First-principles data

* Ge3Si5 (Cmm2, #35), +1.6% uniaxial deformation along [010], cell otherwise fixed: GFN1-xTB (tight binding) theoretical band gap 0.27 eV
* MgZnO2 (magnesium zinc oxide) (R3m, #160), at p = 4 GPa: HSE06@PBE theoretical band gap 3.56 eV [observed: Mg0.5Zn0.5O (alloy): band gap 4.5 eV (film)]
* GdGa2AlO6 (Cm): GGA-PBEsol theoretical band gap 2.39 eV
* AlBNAs (P3m1, #156), lattice fixed to that of AlBNP: HSE theoretical band gap 0.00 eV